Computed values

[PET-MAD-S 1.6 (machine-learned potential)] Mg₅HgSe₂Te₄ in P3m1: min. optical phonon freq. at Γ (imag. as negative) = 19.12 cm^-1
[GGA-PBEsol] Mg₂ZrTiO₆ in P4/mmm: min. optical phonon freq. at Γ (imag. as negative) = -303.7 cm^-1
[MACE-MPA-0 (machine-learned potential)] KLaHf₂O₆ in Pmm2: arithmetic mean of the Voigt and Reuss shear moduli = 78.37 GPa, Hill-averaged Young's modulus = 199.1 GPa, polycrystalline Poisson's ratio ν (Hill average) = 0.270, isotropic aggregate VP = 5.793 km s⁻¹, transverse sound velocity vt of the polycrystalline aggregate = 3.250 km s⁻¹, θD from the mean sound velocity = 445.5 K
[GGA-PBE] ordered Sc₀.₇₅Ga₀.₂₅N in P4/mmm: calculated minimum direct energy gap = 0.263 eV
[PET-MAD-S 1.6+D3(BJ) (machine-learned potential)] In₃GaAlSb₅ in Cm: heat of formation = -0.20 eV/atom
[GW (G0W0 from PBE)] AgTaO3 in Pm-3m: calculated band-gap energy = 2.65 eV
[PBE+D3(BJ)] InB₅N₆ in P6̄m2: V/N = 11.3 Å³ per atom
[GGA-PBEsol] ordered Al₀.₇₅In₀.₂₅ in I4/mmm, +2% biaxial strain in the (001) plane (remark: doubtful: the k-mesh, or the interpolation on it, may be too coarse): strain energy per atom = 2.565 meV per atom, average in-plane normal stress (+ tensile, − compressive) = 1.137 GPa
[GGA-PBE] vacancy-ordered double perovskite cesium tin(IV) chloride, -3% biaxial strain in the (110) plane, other dimensions held: average nearest-neighbour interatomic distance = 2.745 Å, smallest first-neighbour distance of cesium = 3.694 Å, largest Cs–ligand distance in the first coordination shell = 3.806 Å
[PBE+D3(BJ)] ordered In₀.₅Ga₀.₅Sb in P3m1 (remark: without LO-TO splitting): ω_max(Γ) = 223 cm^-1
[SevenNet-l3i5 (machine-learned potential)] MnMoN₂ in P6̄m2, at 6 GPa: V/N = 9.3 Å³ per atom
[GGA-PBEsol] Heusler MnFe₂Al in Fm3̄m (remark: not the ground state): min. optical phonon freq. at Γ (imag. as negative) = 247.4 cm^-1
[r²SCAN] CrNiAs in P6̄2m (remark: doubtful): density of states within about 0.2 eV of the Fermi energy = 0.261 states/eV per atom, spin polarization near EF = 0.67 %
[GGA-PBE] Ca₂BiNbO₆ in Pmm2 (remark: doubtful: it includes the strain energy of another functional's geometry): heat of formation = -2.29 eV/atom
[GGA-PBEsol] TiGeSi in Fdd2, +0.5% uniaxial strain along [010]: density of states within about 0.2 eV of the Fermi energy = 0.368 states/eV per atom, strain energy per atom = 0.449 meV per atom, uniaxial tensile stress (negative in compression) = 1.816 GPa
[r²SCAN] Ga3Al5N8 in P3m1, P3m1 order with 12% unlike pairs (remark: doubtful: it includes the strain energy of another functional's geometry): relative energy vs. the P3m1 ordering with 38% heteroatomic pairs = -0.990 meV per atom